First-principles data

* triclinic Bi₂S₃ in #2, neutral V_S center (2-fold site), Bi-rich case, periodic cell with 30 atoms: OFR2 (remark: doubtful: it includes the strain energy of another functional's geometry) ΔEf 1.0 eV
* RbTlAu2I4 in I222: hybrid DFT (HSE06) formation energy -0.7 eV atom⁻¹
* tetragonal Mg₂CdZnTe₄ in #121, In_Cd center, 1/4 substitution: DFT (r2SCAN) (remark: doubtful: the k-mesh, or the interpolation on it, may be too coarse) calculated maximum gap around the Fermi energy 1.256 eV
* tetragonal Nb₂Ir₂In in #127, (100)-oriented surface, thickness t = 3.8 Å: hybrid DFT (HSE06) electronic DOS in a window of about ±0.2 eV centered on the Fermi energy 0.690 states/eV per atom